With ωB97M-V//ωB97X-D3(BJ), we obtain for the gas-phase dissociation Cr(CO)5⁺ → Cr(CO)4⁺ + CO (remark: not checked against measurements; far from the other functionals; a ground state's spin is unsure) a 0 K dissociation energy of 0.34 eV.
Calculations on the gas-phase dissociation Ru(dmpd)2⁻ (rearranged) → Ru(dmpd)⁻ + dmpd (dmpd: 2,4-dimethylpentadienyl) with ωB97M-V//ωB97X-D3(BJ) (remark: not checked against measurements; the ion is at best metastable) yield a 0 K dissociation energy of 4.00 eV.
With ωB97M-V//ωB97X-D3(BJ), we obtain for the gas-phase dissociation GeBr3⁻ → GeBr2 + Br⁻ (remark: not checked against measurements) a 0 K dissociation energy of 2.01 eV.
Calculations on gas-phase cleavage of ZrCl3(NCO)⁺ into ZrCl3 and NCO with charge retention on NCO with ωB97M-V//ωB97X-D3(BJ) (remark: not checked against measurements) yield a 0 K dissociation energy of 5.68 eV.